Simulation summary

SnIn4AgS8 (space group No. 160); r2SCAN meta-GGA; E_f: -0.64 eV atom⁻¹
SrPdIn (space group C2/m); r2SCAN meta-GGA; E_f: -0.69 eV atom⁻¹
ReHoSr2O6 (space group No. 225); r2SCAN meta-GGA; E_f: -2.89 eV atom⁻¹
MgZrBi (space group P4/nmm); r2SCAN meta-GGA; E_f: -0.44 eV atom⁻¹
CdPbCa2Cl8 (space group No. 10); r²SCAN+rVV10; E_f: -2.09 eV atom⁻¹
Sn3Mg2Sc (space group No. 65); r2SCAN meta-GGA; E_f: -0.29 eV atom⁻¹
Np3NiK2O12 (space group No. 12); r2SCAN meta-GGA; E_f: -2.50 eV atom⁻¹
Mo2W (space group No. 164); r2SCAN meta-GGA; E_f: 0.00 eV atom⁻¹
ZnCoSb (space group No. 62); r2SCAN meta-GGA; E_f: 0.01 eV atom⁻¹
ZnPt3Sc3 (space group No. 63); r2SCAN meta-GGA; E_f: -1.11 eV atom⁻¹
TaNa5S4Cl2 (space group No. 38); r²SCAN+rVV10; E_f: -1.57 eV atom⁻¹
CaY2AlN (space group P4/mmm); r2SCAN meta-GGA; E_f: -0.96 eV atom⁻¹
Pb3Mg5K2 (space group No. 139); r2SCAN meta-GGA; E_f: -0.23 eV atom⁻¹
Zn2La4S (space group No. 12); r2SCAN meta-GGA; E_f: -0.82 eV atom⁻¹
Al3FeLa (space group No. 221); r2SCAN meta-GGA; E_f: -0.34 eV atom⁻¹
NaZnB3H12 (space group No. 14); r2SCAN meta-GGA; E_f: -0.18 eV atom⁻¹